Calculations on hexagonal La2O2S (space group P-3m1) (+1.2% biaxial strain in the (10-10) plane) with rSCAN yield a calculated energy gap of 3.3 eV.
Calculations on GaAlNP (space group Pmm2) (+0.5% uniaxial strain along [100]) with PBE yield a calculated energy gap of 0.0 eV.
Calculations on 2H-tungsten diselenide ((0001) plane strained biaxially by -2%) with rev-vdW-DF2 yield a calculated energy gap of 1.0 eV. Experiment gives unstrained WSe2 (layer-type, P63/mmc) a band gap of 1.2 eV.
Calculations on trigonal HfSnSSe3 (space group P3m1) ((0001) plane strained biaxially by -1%) with PBE+D3(BJ) (remark: doubtful: the gap is so narrow that the bands may be crossed or inverted) yield a calculated energy gap of 0.1 eV.